Simulation summary

Experimentally, As (Cmce) has a density of 5.577 g/cm³ (arsenolamprite, X-ray density). r2SCAN+D4 gives black arsenic a mass per unit volume of 5.25 g/cm3 and an energy relative to the most stable decomposition products of -4 meV atom⁻¹. r2SCAN+U predicts that AgCu<sub>3</sub>O<sub>2</sub> [R-3m, rhombohedral] has a mass per unit volume of 6.49 g/cm3. r2SCAN+U predicts that ordered K<sub>2.5</sub>Na<sub>0.5</sub>Ni<sub>2</sub>O<sub>4</sub> [Amm2, orthorhombic] has a mass per unit volume of 3.41 g/cm3. DFT-r2SCAN predicts that TlCu<sub>4</sub>TeSe<sub>2</sub> [P4/mmm, tetragonal] has a mass per unit volume of 7.58 g/cm3, an energy relative to the most stable decomposition products of 9 meV atom⁻¹, a cohesive energy (E<sub>coh</sub>) of 3.34 eV atom⁻¹ and a Fermi-level density of states of 0.19 per eV per atom. DFT-r2SCAN gives La<sub>2</sub>Zn<sub>3</sub>Al<sub>5</sub> [P4mm, tetragonal] (non-spin-polarized) a mass per unit volume of 5.05 g/cm3, a cohesive energy (E<sub>coh</sub>) of 3.52 eV atom⁻¹ and a Fermi-level density of states of 0.242 per eV per atom. DFT-r2SCAN predicts that K2SeS4 [C2/c] has a mass per unit volume of 2.25 g/cm3, an energy relative to the most stable decomposition products of 12 meV atom⁻¹ and a cohesive energy (E<sub>coh</sub>) of 2.98 eV atom⁻¹. In experiments on GaN (hexagonal, P63mc), the density is 6.07 g/cm³. In experiments on GaN (wurtzite, P63mc), the cohesive energy is 4.48 eV per atom. DFT-r2SCAN predicts that gallium(III) nitride [R3m, rhombohedral] has a mass per unit volume of 6.09 g/cm3, an energy relative to the most stable decomposition products of -622 meV atom⁻¹ and a cohesive energy (E<sub>coh</sub>) of 4.44 eV atom⁻¹. rev-vdW-DF2 gives Ti2Te3 [P63/mmc] a mass per unit volume of 6.40 g/cm3, an energy relative to the most stable decomposition products of 64 meV atom⁻¹ and a Fermi-level density of states of 0.53 per eV per atom. DFT-r2SCAN gives Ti<sub>7</sub>Si<sub>4</sub>N<sub>13</sub> [R-3m, rhombohedral] a mass per unit volume of 4.34 g/cm3, an energy relative to the most stable decomposition products of 66 meV atom⁻¹, a cohesive energy (E<sub>coh</sub>) of 6.33 eV atom⁻¹ and a Fermi-level density of states of 0.24 per eV per atom. r2SCAN+rVV10 gives NbVTe<sub>2</sub>Cl<sub>6</sub>O<sub>2</sub>F<sub>8</sub> [Pm, monoclinic] a mass per unit volume of 3.64 g/cm3, an energy relative to the most stable decomposition products of 28 meV atom⁻¹ and a cohesive energy (E<sub>coh</sub>) of 3.97 eV atom⁻¹. Experimentally, MoSi2 (tetragonal, I4/mmm) has a density of 6.24 g/cm³ (theoretical density). DFT-r2SCAN gives moly disilicide [P6<sub>2</sub>22, hexagonal] a mass per unit volume of 6.31 g/cm3, a cohesive energy (E<sub>coh</sub>) of 5.44 eV atom⁻¹ and a Fermi-level density of states of 0.029 per eV per atom. Experiment gives TiTe2 (P-3m1) a density of 6.26 g/cm³ (CdI2 type, X-ray diffraction) and a cohesive energy of 3.84 eV per atom (heats of formation). DFT-r2SCAN predicts that 1T-titanium(IV) telluride has a mass per unit volume of 5.82 g/cm3, an energy relative to the most stable decomposition products of -36 meV atom⁻¹, a cohesive energy (E<sub>coh</sub>) of 3.90 eV atom⁻¹ and a Fermi-level density of states of 0.39 per eV per atom. When Y2W3O12 (Pbcn) is measured, the density is 4.4 g/cm³. DFT-r2SCAN predicts that Y2W3O12 [P21/c] has a mass per unit volume of 6.86 g/cm3, an energy relative to the most stable decomposition products of 12 meV atom⁻¹ and a cohesive energy (E<sub>coh</sub>) of 6.75 eV atom⁻¹. r2SCAN+rVV10 gives LiSbO<sub>2</sub> [Pbcn, orthorhombic] a mass per unit volume of 4.48 g/cm3, an energy relative to the most stable decomposition products of 9 meV atom⁻¹ and a cohesive energy (E<sub>coh</sub>) of 4.28 eV atom⁻¹. DFT-r2SCAN gives MnCo [Pm-3m, cubic] a mass per unit volume of 8.25 g/cm3, a cohesive energy (E<sub>coh</sub>) of 4.08 eV atom⁻¹ and a Fermi-level density of states of 0.738 per eV per atom. DFT-r2SCAN predicts that Mg2FeIrO6 [R3] has a mass per unit volume of 6.37 g/cm3, an energy relative to the most stable decomposition products of 61 meV atom⁻¹, a cohesive energy (E<sub>coh</sub>) of 5.09 eV atom⁻¹ and a Fermi-level density of states of 0.14 per eV per atom.